Calculated properties

crystal  symmetry  method  result
Co2Tl3F7  C2  r2SCAN+U+rVV10  effective electron mass at 7° to the ab-plane normal 0.48 m_0; electron mass parallel to the b-axis 0.76 m_0; effective electron mass at 7° to the a direction 1.8 m_0
C6H2Br2N2O  P212121  r2SCAN+rVV10  m_e* along a 2.5 m_0; electron mass parallel to the b-axis 4.9 m_0
Hf2N2S  P-3m1  DFT-r2SCAN  m_e* in the ab plane 0.37 m_0; effective mass of electrons along the crystallographic c axis 0.78 m_0
Ba4In6O13  Iba2  DFT-r2SCAN  effective mass of electrons along the crystallographic c axis 0.28 m_0; m_e* along a 0.30 m_0; electron mass parallel to the b-axis 0.30 m_0
SrTeSe2  P1  r2SCAN+rVV10  effective mass of electrons at an angle of 2° to [01−1] 0.12 m_0; effective mass of electrons at an angle of 6° to [1−1−1] 1.6 m_0; effective electron mass at 15° to the a direction 2.9 m_0
C6H5CuN4O2S  P2_1/c  r2SCAN+rVV10  effective electron mass at 15° to the a direction 2.4 m_0; effective electron mass at 15° to the ab-plane normal 7.5 m_0; electron mass parallel to the b-axis 21 m_0
C16H14O2  P21  r2SCAN+rVV10  effective mass of electrons normal to the (100) plane 4.1 m_0; electron mass parallel to the b-axis 13 m_0; effective mass of electrons along the crystallographic c axis 24 m_0
CeCoH6  R-3m  DFT-r2SCAN  m_e* in the ab plane 0.92 m_0; effective mass of electrons along the crystallographic c axis 0.95 m_0
C10H5ClF2N2OS  P-1  r2SCAN+rVV10  effective mass of electrons at an angle of 30° to [111] 2.7 m_0; effective mass of electrons at an angle of 6° to [1−1−1] 12 m_0; electron effective mass at 23° from the b axis 48 m_0
CaB2TeO6  R-3  DFT-r2SCAN  m_e* in the ab plane 0.94 m_0; effective mass of electrons along the crystallographic c axis 1.9 m_0
NpTeO6  R-3  DFT-r2SCAN  m_e* in the ab plane 2.1 m_0; effective mass of electrons along the crystallographic c axis 1.1 m_0
SnCdCs2  Cmcm  DFT-r2SCAN  m_e* along a 0.48 m_0; effective mass of electrons along the crystallographic c axis 0.54 m_0; electron mass parallel to the b-axis 0.68 m_0